α-cristobalite SiO2(101) terminated by 4.9 non-geminal single silanol groups per nm², reaction O-Mg(EtCp)* + O3 → O-Mg(EtCpO3)* (oxidant's insertion; following O-H* + Mg(EtCp)2 → O-Mg(EtCp)* + EtCpH; the grafted Mg is bonded to one O and one OH of the surface), 1.63 nm² simulation cell
functional: RPBE//r²SCAN+rVV10
remark: not checked against measurements; one determinant describes ozone poorly
activation barrier (from the adsorbed state): 0.74 eV
transition-state energy (relative to the separated reactants): 0.68 eV
reverse barrier: 1.01 eV